r²SCANh gives ferroelectric LiNbO3 (R3c) a static permittivity of 33.8. As measured, it has a static permittivity of 28 (single crystal, 298 K, component along modulating field).
evGW0 gives K3Ta2AsS11 (Cc) (on the r2SCAN structure) a calculated least direct gap of 3.62 eV. When K3Ta2AsS11 (Cc) is measured, the optical gap is 2.21 eV (powder, electronic absorption spectroscopy).